DFT results

formula & symmetry & functional & remark & E$_{mix}$ (ref. MgTe and MgS, both P42/mnm) [meV per atom] \\
\hline
Mg2TeS & Cmmm & SOGGA & doubtful: the cell and its end members may not have kept one structure & 19.60 \\